First-principles data

r2SCAN, with independent particles run on CrV5 [Cmmm] finished: film extinction coefficient at 365 nm = 3.79, n (film, λ = 365 nm) = 3.83
r2SCAN+U run on ZnMnF6 [R-3] finished: maximum local magnetic moment = 2.51 μB, volume magnetization μ0M = 0.37 T, energy of the lowest non-ferromagnetic order relative to the ferromagnetic state = 1 meV per magnetic atom; vs observed: saturation moment per atom 0.359 μB (LiSbF6 type, 4.2 K, magnetization vs 1/H)
r²SCAN run on NiPrZn(21-30) [P-62m], no spin finished: specific surface energy = 1.19 J/m^2
HSE run on SrS2 [I4/mcm] finished: theoretical min. direct gap = 3.03 eV
r²SCAN run on Sc3Se4(201) [Cmmm] finished: specific surface energy = 0.46 J/m^2
r²SCAN run on Ag10LaZn2 [C2/m] finished: ΔEf = -0.12 eV/atom
r²SCAN run on Al2Co3Si(111) [P4/mmm] finished: WF = 4.64 eV
r²SCAN run on BCaO4Y [Pnma] finished: calculated density = 3.77 g/cc, ΔE vs. competing phases = -8 meV atom⁻¹, cohesive energy = 6.78 eV/atom
r²SCAN run on SrPd2Au4 [I4/mmm], (310) surface finished: WF = 3.95 eV
Boltzmann equation in PET-OMat, on a structure that the potential relaxed and DFT didn't, with Li's mass set to 63.5 run on LiMnVO4 [Cmcm], temperature: 300, mass of: Li, mass: 63.5 finished: κC/(κP + κC) at room temperature (MLIP-based phonon BTE, mass substitution on one element) = 14.45 %, four-phonon scattering fraction for heat-carrying phonons at room temperature (BTE, MLIP, one element's mass changed) = 12.4 %, phonon MFP at 50% κL accumulation at room temperature from the MLIP-based BTE with the atomic mass of one element modified = 14.0 nm, phonon BTE thermal conductivity in the a direction at room temperature from an ML potential with a modified mass for one atomic species = 2.10 W/m-K, MLIP-based phonon thermal conductivity in the b direction at room temperature from Boltzmann transport theory with one element's mass artificially altered = 3.05 W/m-K, phonon thermal conductivity in the c direction at room temperature from the Boltzmann transport equation using a machine-learned interatomic potential, with one element's mass altered = 3.27 W/m-K
r2SCAN+rVV10 run on Hf3SiC [Cmcm] finished: ΔEf = -0.89 eV/atom
Meep, on r2SCAN+rVV10 run on SSb4Sc5 [I4/m] finished: wire-grid extinction ratio (ER) at λ = 248 nm = 25.7 dB, wire-grid transmittance T at λ = 248 nm = 44 %